First-principles data

With DFT-HSE06, we obtain for the Sn–Ca complex (SnGa–CaGa) in beta-gallium(III) oxide [C2/m] (global-minimum configuration found for each charge state) (remark: the supercell may bias an open shell's anisotropy; it may have changed its form; not checked against measurements) a formation enthalpy change of the defect in charge state +1 with -2% equibiaxial strain in the (001) plane, Fermi energy at the valence-band edge of 580 meV.